| formula | system | functional | ionization energy [eV] |
|---|---|---|---|
| BN | neutral N vacancy in a sheet, 32-atom cell | r2SCAN meta-GGA | 3.20 |
| As2Te3 | freestanding sheet | DFT (PBE) | 4.79 |